Simulation summary

| Formula | Symmetry | System | Theory | Remark | Result |
|---|---|---|---|---|---|
| L12 TaRh3 | Pm-3m | substitutional vanadium impurity at the tantalum site, 1 in 8 | r2SCAN meta-GGA | - | substitution energy 1.02 eV |
| hexagonal Ti3ZnC2 (titanium zinc carbide) | P63/mmc | Va_C⁰ defect, 48-atom cell, from the pure elements | r²SCAN+D3(BJ)-ATM | - | defect formation energy 2.75 eV |
| TiSi2-type RuAl2 | - | Sr_Ru defect, 1 in 8 | TASK | doubtful | net spin moment of the cell 0.223 μB; largest spin moment on one atom 0.022 μB |
| tetragonal CaFeIrP2 (calcium iron iridium phosphide) | I-4m2 | - | GGA-PBEsol | - | density of states within about 0.2 eV of the Fermi level 0.378 states/eV per atom; shear modulus (Hill average) 95.01 GPa; Young's modulus (Hill average) 231.5 GPa; elastic constant C11 301.3 GPa; elastic constant C12 115.9 GPa; elastic constant C13 73.15 GPa |